{"formula": "In3GaN4", "sg": "I-42m", "xc": "LDA", "volume [Å³ per atom]": 14.0}
{"formula": "NiPd5", "sg": "C2/m", "xc": "r2SCAN+rVV10", "calculated band gap [eV]": 0.00}
{"formula": "Hf3Ge2", "sg": "P4/mbm", "case": "Bi substituting for Hf (4-fold site), 1 in 18", "xc": "rev-vdW-DF2", "density of states within about 0.4 eV of the Fermi level [states/eV per atom]": 0.580}
{"formula": "Pt3Mg5", "sg": "I4/mcm", "case": "(101) surface, film thickness 11.7 Å", "xc": "HISS", "work function [eV]": 3.65}
{"formula": "RbNaPb2As2", "sg": "P3m1", "case": "(11-20) surface, 6.4 Å film", "xc": "HSE", "mean distance to the nearest neighbour [Å]": 2.877, "distance between the film's outermost nuclei [Å]": 5.399, "shortest distance between two atoms [Å]": 2.684}
{"formula": "α′-Ag3In", "sg": "Pm-3m", "case": "Rh substituting for Ag, 1 in 24", "xc": "HSE", "substitution energy [eV]": -0.35}
{"formula": "MnPbMg2O6", "sg": "R3", "xc": "PET-OMat-S+D3(BJ) (machine-learned potential)", "elastic constant C44 [GPa]": 83.60, "Poisson's ratio (Hill average)": 0.269, "longitudinal speed of sound in a polycrystal [km/s]": 6.484, "transverse speed of sound in a polycrystal [km/s]": 3.647, "elastic Debye temperature [K]": 543.1}
{"formula": "Sc3SiTe2", "sg": "C2/m", "case": "(010) surface, 12.0 Å film", "xc": "LDA", "density of states within about 0.2 eV of the Fermi level [states/eV per atom]": 0.630}
{"formula": "Bi5Ca8S", "sg": "I-4", "case": "In on the Bi site (site 1 of 2), substitution level 1/10", "xc": "LDA", "density of states within about 0.4 eV of the Fermi level [states/eV per atom]": 0.294}
{"formula": "Pd2Ge", "sg": "I4/mmm", "xc": "vdW-DF2", "density of states within about 0.4 eV of the Fermi level [states/eV per atom]": 0.376}
{"formula": "RhFe4Zr5", "sg": "P4/mmm", "case": "(110) surface, film thickness 8.9 Å", "xc": "HSE", "remark": "doubtful", "work function [eV]": 4.07}
{"formula": "Pd3MgP", "sg": "P-1", "case": "neutral P on the Pd site (site 1 of 3), 30-atom cell, chemical potentials of the pure elements", "xc": "optPBE-vdW", "remark": "doubtful: it includes the strain energy of another functional's geometry", "defect formation energy [eV]": 1.43}